r2SCAN-L gives the (001) surface of MgRhZn (space group I4/mmm) (6.8 Å film) (remark: doubtful: it includes the strain energy of another functional's geometry) a specific surface energy of 0.75 J/m2. optPBE-vdW predicts that a (100)-oriented La2YSb2 surface (space group P4/mbm, tetragonal) (12.5 Å film) has a work function Φ of 3.49 eV. PBEsol gives an Au_Be center in BeCdSe2 (space group Pmn21, orthorhombic) (1 in 8) an energy of substitution of 2.37 eV. LDA predicts that an Ag_Pt center in PtN2O2 (space group R-3m, rhombohedral) (1 in 7) has a total spin moment per cell of 1.084 μB and a maximum site-projected spin moment of 0.342 μB. HSE06 gives Ta2Mo2Si2BC5 (space group Cm, monoclinic) (close pair) (remark: doubtful: it includes the strain energy of another functional's geometry) an E(pair) − E(isolated defects) of -6.136 eV. PBEsol gives a (001)-oriented Ta2RuSi2 surface (space group C2/m, monoclinic) (7.9 Å film) a work function Φ of 4.25 eV. r2SCAN+rVV10 predicts that a Si_S center in 2H-NbS2 (1 in 16) has an energy of substitution of 2.18 eV. HSE06 gives a V_Cr× center (6-fold site) in CuCr5Se8 (space group I-4m2, tetragonal) (28-atom cell) a mean density of states in a window of roughly ±0.4 eV centred on E_F of 0.164 states/eV per atom, a spin polarization near E_F of 82.62 %, a total spin moment per cell of 24 μB and a maximum site-projected spin moment of 3.277 μB. LDA predicts that a neutral H interstitial in Mo2CSi (space group P-6m2) (36-atom cell) has a mean density of states in a window of roughly ±0.4 eV centred on E_F of 0.436 states/eV per atom. r2SCAN predicts that the (100) surface of FeRhNi2 (space group I4/mmm) (8.9 Å film) has a net magnetic moment μ of 1.42 Bohr magnetons per atom. HSE06 predicts that a neutral Ga-on-Mg antisite in MgZrGa6 (space group P4/mmm) (32-atom cell) has a mean density of states in a window of roughly ±0.4 eV centred on E_F of 0.314 states/eV per atom. r2SCAN predicts that a neutral K vacancy in KTlSe2 (space group I4/mcm) (32-atom cell) has a calculated max. energy gap near E_F of 1.405 eV and a calculated E_gap (HOMO-LUMO) of 0.000 eV.